Calculated properties

formula & space group & functional & remark & formation energy [eV/atom] \\
\hline
Hf4VSSe9 & P3m1 & PET-OMat-S (machine-learned potential) & doubtful: it includes the strain energy of another functional's geometry & -1.2 \\